- Hf(OiPr)4 adsorbed on α-cristobalite SiO2(101) with 4.9 single silanols per nm², coverage 0.61 per nm², intact: RPBE-D3//r²SCAN+rVV10 (remark: the same calculation in r2SCAN+rVV10 missed its lab check; counts from the monomer, though the vapour can be largely dimers; at best metastable, as a reacted form is lower in r2SCAN+rVV10) adsorption energy, defined as E(adsorbate/surface) − E(surface) − E(free adsorbate) -1.36 eV
- W(NtBu)2(NMe2)2 adsorbed on amorphous Al2O3 with 7.2 OH per nm², coverage 0.45 per nm², intact: RPBE-D3//r²SCAN+rVV10 (remark: not checked against measurements; one small patch, and a learned potential made the glass; the surface is metastable, as it has a lower form; at best metastable, as a reacted form is lower in r2SCAN+rVV10) adsorption energy, defined as E(adsorbate/surface) − E(surface) − E(free adsorbate) -1.50 eV